First-principles data

compound & space group & case & method & remark & result \\
\hline
La3Ir7Rh2 & C2/m & Co substituting for Rh, 1 in 6 & r2SCAN & - & length of lattice vector a 9.278 Å; unit cell dimension b 5.367 Å; cell length c 9.351 Å; ⟨d⟩ from the doped site to its 6 NNs 2.619 Å; relative change in volume per atom -0.353 % \\
ICl & Cmcm & Se substituting for I, 1 in 16 & r²SCAN+rVV10 & - & calculated largest energy gap near the Fermi level 0.740 eV; calculated E_LUMO − E_HOMO 0.740 eV \\
ZrAgZn₂ & #123 & - & r2SCAN & - & length of lattice vector a 3.109 Å; cell length c 6.988 Å \\
RbSrSb & #129 & - & r2SCAN & - & calculated largest energy gap near the Fermi level 1.652 eV; calculated E_LUMO − E_HOMO 1.652 eV \\
LaTlSSe (112̄0) surface & #160 & film thickness 4.3 Å & rMS-RPBEl & doubtful: it includes the strain energy of another functional's geometry & surface energy γ 0.33 J/m2 \\
ScGa₂CrO₆ & #146 & - & AK13 & - & maximum local spin moment 2.942 μ_B \\
Mg2Y3Sc & P4/mmm & - & MACE-MPA-0 (machine-learned potential) & - & bulk elastic modulus 42 GPa \\
IrAlF6 & R-3 & - & PET-MAD-S 1.6 (machine-learned potential) & - & modulus of rigidity (Hill average) 43.85 GPa; Hill-averaged Young's modulus 102.5 GPa; C11 99.61 GPa; C12 -3.20 GPa; C13 45.23 GPa; C33 122.6 GPa \\
K6AsBi & P-6m2 & (11-20) surface, 8.9 Å film & r2SCAN & - & average distance from each atom to its closest neighbor 3.383 Å; geometric slab thickness excluding atomic radii 6.500 Å; smallest interatomic separation 3.261 Å \\
FrLuS2 & P63/mmc & (11-20) surface, 9.9 Å film & PBEsol & - & E_vac − E_CBM 1.92 eV \\
CuCd₂GaTe₄ & #121 & Zn-for-Cd substitution (Zn_Cd), 1/8 substitution & PBEsol & - & substitution energy E_sub -0.06 eV \\
MgRh2PdB & P4/mmm & neutral Rh-on-Mg antisite, 30-atom cell & HSE03 & - & density of states within about 0.4 eV of the Fermi energy 0.545 states/eV per atom \\
ZnIn6P5As2 & C2 & far pair & GFN1-xTB (tight binding) & - & E(pair) − E(isolated defects) 0.361 eV \\
Ni₃Sn₂Sb (100) surface & #63 & film thickness 11.8 Å & r2SCAN & - & density of states within about 0.2 eV of the Fermi energy 0.599 states/eV per atom \\
Pb₃Sn₃Se₂Te₄ & #8 & Bi-for-Pb substitution (Bi_Pb) (site 1 of 3), 1/9 substitution & HSE06 & - & calculated largest energy gap near the Fermi level 0.394 eV; calculated E_LUMO − E_HOMO 0.000 eV \\
NaGeP & #160 & neutral P monovacancy (V_P), cell size N_atoms = 48 & r2SCAN & doubtful & net magnetic moment of the simulation cell (spin only) 0.500 μ_B; maximum local spin moment 0.045 μ_B \\
Ta6Co7 & R-3m & Ni substituting for Co (6-fold site), 1 in 28 & PET-OMat-S (machine-learned potential) & - & substitution energy E_sub 0.00 eV \\
BPSe₄ (100) surface & #82 & film thickness 11.2 Å & WC & - & E_vac − E_CBM 3.89 eV \\
CrB-type ScSi & #63 & Ru-for-Si substitution (Ru_Si), 1/14 substitution & HISS & - & density of states within about 0.4 eV of the Fermi energy 0.419 states/eV per atom \\
NiSn₄ & #125 & - & HSE03 & - & density of states within about 0.2 eV of the Fermi energy 0.450 states/eV per atom \\
Ca4AuGa3 & Pmm2 & Ag substituting for Au, 1 in 4 & optB88-vdW & - & density of states within about 0.4 eV of the Fermi energy 0.670 states/eV per atom \\
MgInSiN₃ & #9 & Ge-for-Si substitution (Ge_Si), 1/8 substitution & MS0 & doubtful: it includes the strain energy of another functional's geometry & substitution energy E_sub 2.31 eV \\
ZrV₂Te₆ & - & Bi-for-Te substitution (Bi_Te) (next to 2 V and 1 Zr) in a sheet, 1/18 substitution & HSE06 & doubtful: it includes the strain energy of another functional's geometry & substitution energy E_sub 0.94 eV \\
half-Heusler HfPtPb (110) surface & - & film thickness 4.5 Å & HSE06 & - & calculated electronic band gap 0.44 eV \\